DFT results

Sr4Cd4SiGe3 (I4mm) | r2SCAN+SOC | calculated band gap E_g: 0.0 eV
In2B3As3Sb2 (Imm2), at 16 GPa | mBEEF | calculated band gap E_g: 0.0 eV
Ca5Se4Te (I4/m), -3% biaxial strain in the (001) plane | HSE06 | calculated band gap E_g: 2.7 eV
Ba2Cu2In (Immm), on the lattice of Ba2Ag2In | HSE06 | calculated band gap E_g: 0.0 eV
B4P2AsSb (P-4m2) | HISS | calculated band gap E_g: 1.6 eV
TmBi2O4Br (P4/mmm), +0.75% biaxial strain in the (001) plane | r2SCAN | calculated band gap E_g: 0.0 eV
BSe (Fmm2) | rVV10 | calculated band gap E_g: 1.7 eV
In5P2As2Sb (Imm2) | r2SCAN (remark: doubtful: the gap is so narrow that the bands may be crossed or inverted) | calculated band gap E_g: 0.0 eV